Calculated properties

Task: estimate the HSE06 hybrid DFT result for a neutral iodine vacancy (V_I) in vacancy-ordered double perovskite cesium hexaiodotellurate (36-atom cell).
Answer: theoretical width of the largest electronic gap close to E_F 1.174 eV, theoretical energy gap between occupied and unoccupied states 1.174 eV, total spin magnetic moment of the cell 1 Bohr magnetons and largest on-site spin moment 0.403 Bohr magnetons
As measured, undoped Cs2TeI6 (Fm-3m) has an optical gap of 1.59 eV (approximate, UV-visible diffuse reflectance).

Q: What does BLYP give for a neutral interstitial copper atom (Cu_i) in F6NiPt (space group #148) (32-atom cell)?
A: The total spin magnetic moment of the cell is 7 Bohr magnetons and the largest on-site spin moment is 1.594 Bohr magnetons.

Q: What does rMS-RPBEl give for the (111) face of Cu3Sn (space group #221) (8.8 Å film)?
A: The DOS near E_F (about ±0.2 eV) is 0.433 states/eV per atom.

Q: What does r2SCAN+D3(BJ) give for the (110) face of CN3Zr4 (space group #123) (11.5 Å film)?
A: The E_surf is 1.99 J m⁻².

Q: What does SG4 give for platinum incorporated on the tantalum sublattice (Pt_Ta) in 2H-tantalum diselenide (space group #194) (1 in 8) (remark: doubtful: the cells may differ in a second way, such as a distortion that only some of them made, so their differences needn't come from the stated change)?
A: The DOS near E_F (about ±0.4 eV) is 0.438 states/eV per atom.

Q: What does HISS give for aluminum incorporated on the indium sublattice (Al_In) (site 3 of 3) in In6Ni (space group #123) (1 in 24)?
A: The DOS near E_F (about ±0.4 eV) is 0.380 states/eV per atom.

Task: estimate the PET-OMat-S (machine-learned potential) result for a neutral Co-on-Sm antisite defect in SmCoSi$_3$ (space group No. 42) (30-atom cell, from the pure elements).
Answer: energy of formation 3.96 eV

Q: What does optB88-vdW give for Mg7Sb (space group #187) (remark: doubtful)?
A: The DOS near E_F (about ±0.4 eV) is 0.399 states/eV per atom.

Q: What does AM05 give for Pb substituting for Al in AgAlS2 (space group P3m1) (1 in 9) (remark: doubtful: it includes the strain energy of another functional's geometry)?
A: The ΔE_sub is 3.04 eV.

Q: What does WC give for the (001) face of orthorhombic lanthanum yttrium oxide (11.7 Å film)?
A: The VBM depth below vacuum is 4.67 eV.

Q: What does DFT (PBEsol) give for sulfur incorporated on the oxygen sublattice (S_O) in AsOY (space group #8) (1 in 10)?
A: The ΔE_sub is 4.55 eV.

Q: What does HISS give for tin(II) telluride (SnTe) (space group #62)?
A: The theoretical width of the largest electronic gap close to E_F is 0.759 eV and the theoretical energy gap between occupied and unoccupied states is 0.759 eV.
In experiments on SnTe (rock salt), the band gap is 0.18 eV (300 K, direct).

Q: What does vdW-DF3-opt1 give for a neutral ruthenium antisite on the phosphorus site (Ru_P) (next to 8 Ru and 1 Ti) in P2Ru3Ti (space group #26) (24-atom cell, from the pure elements) (remark: doubtful: it includes the strain energy of another functional's geometry)?
A: The energy of formation is 3.37 eV.

Task: estimate the r2SCAN meta-GGA result for a neutral iron vacancy (V_Fe) (13-fold site) in Fe6Ge2Si (space group #157) (27-atom cell).
Answer: maximum change in position of a host atom 0.139 Å

Q: What does MACE-MPA-0 (machine-learned potential) give for AlN3Y2 (space group #12)?
A: The E_f is -1.36 eV per atom.

Q: What does DFT (PBEsol) give for the (11-20) face of Ba2Ni2Rh (space group #166) (6.3 Å film)?
A: The WF is 2.57 eV.